Simulation summary

Li2MgZnAs2 (P-4m2)
functional: HSE
elastic constant C13: 28.29 GPa
elastic constant C33: 106.8 GPa
elastic constant C44: 43.94 GPa
Poisson's ratio (Hill average): 0.193
longitudinal speed of sound in a polycrystal: 5.391 km/s
transverse speed of sound in a polycrystal: 3.326 km/s

NbNiTaZn (P4mm)
functional: GGA-PBEsol
elastic constant C13: 151.7 GPa
elastic constant C33: 243.3 GPa
elastic constant C44: 81.95 GPa
Drude plasma energy (mean over directions): 5.183 eV
Drude plasma energy (in the basal plane): 5.214 eV
Drude plasma energy (along c): 5.121 eV

Au2IrRu (I-4m2)
functional: GGA-PBEsol
elastic constant C13: 213.9 GPa
elastic constant C33: 362.0 GPa
elastic constant C44: 76.57 GPa
Poisson's ratio (Hill average): 0.369
longitudinal speed of sound in a polycrystal: 4.378 km/s
transverse speed of sound in a polycrystal: 1.994 km/s

Cl3KRb2 (P-3m1)
functional: GGA-PBEsol
elastic constant C13: 13.64 GPa
elastic constant C33: 24.67 GPa
elastic constant C44: 13.50 GPa
Poisson's ratio (Hill average): 0.281
longitudinal speed of sound in a polycrystal: 3.330 km/s
transverse speed of sound in a polycrystal: 1.839 km/s

K2AlGaTe4 (I-42m)
functional: GGA-PBEsol
elastic constant C13: 8.91 GPa
elastic constant C33: 61.70 GPa
elastic constant C44: 11.96 GPa
Poisson's ratio (Hill average): 0.241
longitudinal speed of sound in a polycrystal: 2.903 km/s
transverse speed of sound in a polycrystal: 1.695 km/s

CuRu2Ta (I-4m2)
functional: HSE
elastic constant C13: 193.3 GPa
elastic constant C33: 399.9 GPa
elastic constant C44: 130.0 GPa
Poisson's ratio (Hill average): 0.331
longitudinal speed of sound in a polycrystal: 5.466 km/s
transverse speed of sound in a polycrystal: 2.750 km/s

Ag2PdZr (I4/mmm)
functional: GGA-PBEsol
elastic constant C13: 121.7 GPa
elastic constant C33: 189.3 GPa
elastic constant C44: 75.22 GPa
Drude plasma energy (mean over directions): 3.884 eV
Drude plasma energy (in the basal plane): 4.474 eV
Drude plasma energy (along c): 2.282 eV

aluminium niobate (I-4m2)
functional: GGA-PBEsol
elastic constant C13: 129.2 GPa
elastic constant C33: 222.7 GPa
elastic constant C44: 51.02 GPa
Poisson's ratio (Hill average): 0.339
longitudinal speed of sound in a polycrystal: 7.836 km/s
transverse speed of sound in a polycrystal: 3.865 km/s

Ta2IrCo3 (R-3m)
functional: GGA-PBEsol
elastic constant C13: 195.0 GPa
elastic constant C33: 390.2 GPa
elastic constant C44: 130.7 GPa
largest spin moment on one atom: 0.474 μB
Poisson's ratio (Hill average): 0.295
longitudinal speed of sound in a polycrystal: 5.427 km/s

Lu2SbTe (P4/mmm)
functional: r²SCAN
elastic constant C13: 17.00 GPa
elastic constant C33: 176.0 GPa
elastic constant C44: 25.45 GPa
Poisson's ratio (Hill average): 0.256
longitudinal speed of sound in a polycrystal: 3.692 km/s
transverse speed of sound in a polycrystal: 2.116 km/s

LiInRuH6 (P312)
functional: GGA-PBEsol
elastic constant C13: 8.17 GPa
elastic constant C33: 49.73 GPa
elastic constant C44: 2.47 GPa
Poisson's ratio (Hill average): 0.377

PtTa (P4/mmm)
functional: HSE
elastic constant C13: 171.6 GPa
elastic constant C33: 487.3 GPa
elastic constant C44: 168.2 GPa
Poisson's ratio (Hill average): 0.286
longitudinal speed of sound in a polycrystal: 4.802 km/s
transverse speed of sound in a polycrystal: 2.629 km/s